{"formula": "yttrium copper tungsten oxide YCuW2O8", "sg": "P2/c", "case": "Ti on the Y site, on 1 of 4 sublattice sites", "xc": "r2SCAN", "lattice constant a [Å]": 4.971, "lattice constant b [Å]": 5.837, "lattice constant c [Å]": 10.78, "mean distance from the doped site to its 6 nearest neighbours [Å]": 2.080, "change in volume per atom [%]": -2.767}
{"formula": "AgGa2S3I", "sg": "Cm", "case": "Se on the S site (next to 2 Ag and 2 Ga), on 1 of 15 sublattice sites", "xc": "HSE06", "lattice constant a [Å]": 12.97, "lattice constant b [Å]": 3.761, "lattice constant c [Å]": 7.368, "mean distance from the doped site to its 4 nearest neighbours [Å]": 2.550, "change in volume per atom [%]": 0.947}
{"formula": "KLi2SbSe4", "sg": "I-42m", "case": "(100) surface, 7.0 Å film", "xc": "LDA", "ionization energy [eV]": 5.7}
{"formula": "Nb-Rh compound NbRh", "sg": "P4/mmm", "case": "Sc on the Nb site, on 1 of 16 sublattice sites", "xc": "LDA", "density of states within about 0.4 eV of the Fermi level [states/eV per atom]": 0.874}
{"formula": "Ag2HfS2Se", "sg": "C2/m", "xc": "HSE06", "computed band gap [eV]": 1.9}
{"formula": "Sc-Ir-Ga compound Sc3IrGa5", "sg": "P31m", "xc": "HSE06", "density of states within about 0.4 eV of the Fermi level [states/eV per atom]": 0.259}
{"formula": "In7P2Sb5", "sg": "Cm", "case": "neutral In vacancy (site 7 of 7), 42-atom cell", "xc": "TM", "largest spin moment on one atom [μB]": 0.289}
{"formula": "Sc2Hf2N3", "sg": "C2/m", "xc": "LDA", "density of states within about 0.2 eV of the Fermi level [states/eV per atom]": 0.308}